DFT results

Within r2SCAN, the MnP-type NiSi(010) / about 10 Å of melt-quenched TiN / MnP-type NiSi(010) junction (lowest-E of 3 small models, layers in order from the bottom up, parallel close-packed rows) (remark: a learned potential made the glass) is found to have a net charge per unit area of the bottom NiSi from Bader analysis of -1.5 e/nm², a net Bader charge of the TiN normalised by interface area of 0.4 e/nm² and a net Bader charge per area of the upper NiSi of 1.1 e/nm². Within r2SCAN, the MnP-type NiSi(010) / 4 atomic planes of bcc Ta(110) / bcc W(110) junction (layers given from bottom to top, coincidence supercell of 3:11:12 surface cells, strain ≤ 0.9%, close-packed directions rotated by 7° then 29° from one crystal to the next) (remark: an idealized interface; a lower structure may exist) is found to have a net charge per unit area of the bottom NiSi from Bader analysis of -5.1 e/nm², a tantalum net Bader charge per unit area of 7.7 e/nm² and a Bader charge transfer per unit area, top W (positive when this W donates electrons) of -2.6 e/nm².